DFT results

Zr₂CN in #59 (on the lattice of Nb2CN) was studied in PBEsol, where its calculated band gap equals 0.00 eV. Ti₂PtAuIn₂ in #187 was studied in PBEsol, where its formation energy equals -0.45 eV/atom. thortveitite (Sc₂Si₂O₇) (+0.5% uniaxial strain along [001]) was studied in r2SCAN (remark: without LO-TO splitting), where its highest zone-center phonon frequency equals 1158 cm-1. TiRhGe in #194 was studied in HSE06, where its lowest optical phonon at the zone centre (negative if imaginary) equals 105.9 cm⁻¹. Within PBEsol, Sr4Ir4TlCdSi2 in I4mm is found to have an elastic constant C33 of 55.27 GPa, an elastic constant C44 of 25.00 GPa, a Poisson's ratio (Hill average) of 0.226, a longitudinal speed of sound in a polycrystal of 3.345 km/s, a transverse speed of sound in a polycrystal of 1.989 km/s and an elastic Debye temperature of 228.4 K. NbW₂Mo in #225 was studied in rev-vdW-DF2, where its bulk modulus equals 274 GPa. Within LDA (VWN), cubic ReO₃ (+0.5% uniaxial strain along [111]) is found to have a density of states within about 0.2 eV of the Fermi level of 0.219 states/eV per atom and a mean Fermi velocity of 8.715 10⁵ m/s. Within HSE06, Na₂LiSb in #225 is found to have a volume of 24.4 Å³/atom. Ti₅In in #123 was studied in LDA, where its density of states within about 0.2 eV of the Fermi level equals 1.331 states/eV per atom. Zr₂AlC in #166 was studied in PBEsol, where its density of states within about 0.2 eV of the Fermi level equals 0.365 states/eV per atom and its mean Fermi velocity equals 4.417 10⁵ m/s. Within TASK, MgSbSe2Br in C2/m is found to have a hole mass (harmonic mean over directions) of 1.736 m_e. Within HSE06+D3(BJ), 2H-WSe2 in P63/mmc (+1% uniaxial strain along [11-20], other dimensions held) is found to have a calculated band gap of 1.48 eV. In experiments on unstrained WSe2 (2H, P63/mmc), the band gap is 1.2 eV (bulk, indirect). Within PBEsol, Y₂O₂ClBr in #99 is found to have an elastic Debye temperature of 284.0 K. Pt₂Au₃ in #166 was studied in HSE06, where its density of states within about 0.2 eV of the Fermi level equals 0.347 states/eV per atom. Within HSE06, FrKF2 in R-3m is found to have a calculated smallest direct gap of 7.067 eV. Within PBEsol, KBiSSe in #160 is found to have a bulk modulus of 39 GPa. Pt2CuAl in P4/mmm was studied in r²SCAN+rVV10, where its formation energy equals -0.74 eV/atom. NbV₃Fe₄Sb₄ in #215 was studied in r²SCAN+rVV10 (remark: doubtful: it includes the strain energy of another functional's geometry), where its formation energy equals -0.14 eV/atom. Lu₄O₄H₃F in #6 was studied in SevenNet-l3i5 (machine-learned potential), where its transverse speed of sound in a polycrystal equals 2.433 km/s and its elastic Debye temperature equals 354.1 K. Within PBEsol, RbHgF in #129 is found to have an elastic constant C13 of 12.13 GPa, an elastic constant C33 of 19.56 GPa, an elastic constant C44 of 5.53 GPa, a Poisson's ratio (Hill average) of 0.307, a longitudinal speed of sound in a polycrystal of 2.146 km/s and a transverse speed of sound in a polycrystal of 1.133 km/s. Within r²SCAN+rVV10, La2Ni4AsPN2 in Amm2 (remark: doubtful: it includes the strain energy of another functional's geometry) is found to have a formation energy of -0.95 eV/atom. LuTi₂AlGa₃ in #42 was studied in PBEsol, where its density of states within about 0.4 eV of the Fermi level equals 0.807 states/eV per atom, its shear modulus (Hill average) equals 68.86 GPa, its Young's modulus (Hill average) equals 170.1 GPa, its highest zone-centre vibration of the computed cell equals 363.1 cm⁻¹, its energy of mixing from LuTi2Ga4 and LuTi2Al4 in the I4/mmm structure equals -2.952 meV/atom and its Poisson's ratio (Hill average) equals 0.235. Within r2SCAN, BaSr₃Zn₂ in #99 (-1% uniaxial strain along [001]) is found to have a lattice constant a of 4.003 Å, a lattice constant c of 14.46 Å, a density of 3.806 g/cm³, a mean distance to the nearest neighbour of 3.383 Å, a shortest distance from Sr to its first shell of neighbours of 3.345 Å and a longest distance from Sr to its first shell of neighbours of 4.398 Å. La₂SrIn in #123 was studied in HISS+SOC, where its lowest optical phonon at the zone centre (negative if imaginary) equals 41.04 cm⁻¹.